With DFT-r2SCAN, we obtain for a tetragonal CaRh2Ge2(100) slab [P4/nmm] (6.3 Å film) a work function of 3.9 eV.